Computed values

| crystal | symmetry | case | theory | remark | result |
|---|---|---|---|---|---|
| Al2HfSc4(10-11) slab | R-3m | film thickness 12.3 Å | SOGGA | - | work function 3.30 eV |
| Hf2S2SeTe | P1 | neutral Li interstitial defect, 24-atom supercell, elemental reference states | r2SCAN-L | doubtful: it includes the strain energy of another functional's geometry | formation energy -1.36 eV |
| Hf3S3Se2Te | P3m1 | Sb substituting for Te, 1 in 4 | vdW-DF-cx | - | density of states within about 0.4 eV of the Fermi level 0.184 states/eV per atom |
| sodium aurate (NaAuO2) | Cmcm | substitutional Co on the Au site, substituted fraction x = 1/8 | r²SCAN | - | substitution energy -2.43 eV |
| AlPt5(110) slab | P4/mmm | film thickness 9.8 Å | r²SCAN | - | surface energy 1.89 J/m2 |
| YMnGe | Pnma | Fe substituting for Mn, 1 in 8 | r²SCAN | doubtful: it includes the strain energy of another functional's geometry | substitution energy 0.53 eV |
| Fe2Co2Al7 | C2/m | - | PBEsol+SOC | - | magnetic moment 0.18 μB/atom |
| ZrPdIn2 | Cmcm | (001) surface, 13.9 Å film | r2SCAN+SOC | - | work function 4.17 eV |
| Li2NaRh3S6 | R-3 | - | PET-OMat-S (machine-learned potential) | - | bulk modulus 68 GPa |
| MoNTa(110) slab | P4/nmm | film thickness 10.8 Å | HSE06 | doubtful: it includes the strain energy of another functional's geometry | surface energy 2.61 J/m2 |
| Al2CuNi(11-20) slab | R3m | film thickness 8.2 Å | PBEsol | - | surface energy 1.44 J/m2 |
| Sc4FeCo3 | - | (100) film, about 9 Å thick ({110} on the underlying cubic axes), with Ni for the outermost Co | PBEsol | - | work function 3.91 eV |